First-principles data

| Compound | Symmetry | Case | Method | Remark | Formation energy E_f [eV] |
|---|---|---|---|---|---|
| Ni2ScSi | P63/mmc | neutral Si interstitial, pure-element reservoirs, 32-atom supercell | MACE-MPA-0 (machine-learned potential) | - | -0.29 |
| Al7Ti6 | R-3m | neutral vacancy on the Al sublattice (6-fold site), Ti-rich limit, 52-atom supercell | SevenNet-l3i5 (machine-learned potential) | - | 0.66 |
| Sn2Cu4Sc3 | P31m | neutral vacancy on the Sc sublattice, pure-element reservoirs, 27-atom supercell | r2SCAN | - | 2.56 |
| CoHfYAs2 | P63mc | neutral As on the Co site, pure-element reservoirs, 30-atom supercell | r2SCAN | - | 2.25 |
| Zn3Cu4 | I4/mmm | neutral Cu on the Zn site (next to 10 Cu and 4 Zn), Zn-rich limit, 35-atom supercell | WC | doubtful: it includes the strain energy of another functional's geometry | 0.58 |
| Y2PtN2 | I4/mmm | neutral N vacancy, 25-atom cell, from the pure elements | r2SCAN+SOC | doubtful: it includes the strain energy of another functional's geometry | 2.42 |
| Al5GaN5P | Cm | neutral vacancy on the N sublattice (site 5 of 5), pure-element reservoirs, 36-atom supercell | PBEsol | - | 4.89 |
| Pt4TiS10 | P-3m1 | neutral vacancy on the Pt sublattice (site 2 of 2), pure-element reservoirs, 45-atom supercell | rVV10 | - | 4.00 |
| AlLiSe2 | I-42d | neutral vacancy on the Se sublattice, pure-element reservoirs, 32-atom supercell | PET-OMat-S (machine-learned potential) | - | 3.20 |
| NaCr5Se8 | C2/m | neutral Se vacancy (site 1 of 4), 28-atom cell, from the pure elements | SCAN+rVV10 | doubtful: it includes the strain energy of another functional's geometry | 2.82 |
| In5Ni | I4/mcm | neutral vacancy on the Ni sublattice, In-rich limit, 24-atom supercell | PET-OMat-S (machine-learned potential) | - | 0.44 |
| Sn2Pb4S3Te3 | P3m1 | neutral Sn interstitial, pure-element reservoirs, 48-atom supercell | HSE06 | doubtful: it includes the strain energy of another functional's geometry | 2.31 |
| AlIn4P2As3 | Imm2 | neutral In on the As site (site 3 of 3), pure-element reservoirs, 30-atom supercell | HSE06 | doubtful: it includes the strain energy of another functional's geometry | 3.43 |
| Pd2CoFe | I4/mmm | neutral vacancy on the Pd sublattice, pure-element reservoirs, 32-atom supercell | r2SCAN | - | 1.92 |
| NiCo2TiSi2 | Pmn21 | neutral Ni on the Ti site, pure-element reservoirs, 24-atom supercell | PBEsol | - | 1.11 |
| Zn5Ag2Au5 | C2/m | neutral Zn on the Au site (next to 2 Ag, 3 Au and 7 Zn), pure-element reservoirs, 36-atom supercell | r2SCAN+D4 | - | 0.36 |